Computed values

Q: What does r2SCAN give for the (001) face of MgNa₄Ge₂Se₆ (C2, #5) (terminated by a half-occupied layer of Na, with Se beneath, from the bulk band edges)?
A: The electron affinity χ is 1.5 eV.

Q: What does HSE06 give for the (001) face of Na₄Ge₂Se₅ (P-1, #2) (terminated by a half-occupied layer of Na, with Se beneath, from the bulk band edges)?
A: The electron affinity χ is 2.4 eV.

Q: What does HSE06 give for the (010) face of CoCl₂·H₂O (Pna2₁, #33) (H-terminated, with O beneath, from the bulk band edges)?
A: The electron affinity χ is 4.0 eV.

Task: estimate the HSE06 result for the (001) face of LaOBr (P4/nmm, #129) (Br-terminated, with La beneath, from the bulk band edges).
Answer: electron affinity χ 2.5 eV

Q: What does r2SCAN+rVV10 give for the (11-1) face of C₁₂H₈Hg₂I₄N₆ (P-1, #2) (terminated by H (out of CH₃), with CH₂ (out of CH₃), 2 C, CN, CH, NI (out of HgNI), C, N, N, C, HgN (out of HgNI) and I beneath, from the bulk band edges)?
A: The electron affinity χ is 4.7 eV.

Q: What does r2SCAN+rVV10 give for the (01-18) face of ordered Hg₀.₅Cd₀.₅Te (R3m, #160) (terminated by CdTe (out of HgCdTe₂), with HgCdTe₂ beneath, from the bulk band edges)?
A: The electron affinity χ is 5.2 eV.

Task: estimate the r2SCAN result for the (100) face of monoclinic Ag₂CO₃ (terminated by 2 O, with 2 Ag beneath, from the bulk band edges).
Answer: electron affinity χ 4.6 eV

Task: estimate the HSE06 result for the (21-34) surface of TiNb3O6 (R-3) (ending in TiO2 (out of TiNb3O6) over NbO2 (out of TiNb3O6), TiNb2O4 (out of TiNb3O6), Nb3O4 (out of TiNb3O6) and TiNb3O6, from the bulk band edges).
Answer: electron affinity χ 3.0 eV